Simulation summary

Q: What does LDA on r2SCAN+rVV10 geometries give for a freestanding Hf₀.₅Zr₀.₅O₂ membrane with (001) faces and 6 cation layers, derived from the polar oIII polymorph (Pca2_1) (polar axis c, Hf and Zr in alternate planes, with 2 × (O added as a peroxide) on each face per 26 Å² cell, faces named by its polarization as cut) (remark: not checked against measurements)?
A: The energy of the crystal that it was cut from relative to the bulk monoclinic (P21/c) phase is 43.9 meV per cation.

Q: What does r2SCAN on r2SCAN+rVV10 geometries give for a freestanding (100)-oriented cubic Fm-3m HfO₂ thin film with a thickness of 6 cation layers (bare slab, symmetry preserved) (remark: not checked against measurements)?
A: The energy of the crystal that it was cut from relative to the bulk monoclinic (P21/c) phase is 233.2 meV per cation.

Task: estimate the PBEsol on r2SCAN+rVV10 geometries result for a free-standing (110) film of 8 cation layers cut from tetragonal (P42/nmc) ZrO2 (indexed on a 3.6 × 3.6 × 5.2 Å cell, bare) (remark: not checked against measurements).
Answer: energy of the crystal that it was cut from relative to the bulk monoclinic (P21/c) phase 78.7 meV per cation